Computed values

According to the study of a defect in DD-RSH-CAM (with r2SCAN's lattice and size correction), N on O's site in AgAuSc2O4 (P-6m2) has a defect acceptor level above the VBM (DD-RSH-CAM) of 0.83 eV and a DD-RSH-CAM depth of the defect's deepest level from the nearer band edge of 0.83 eV.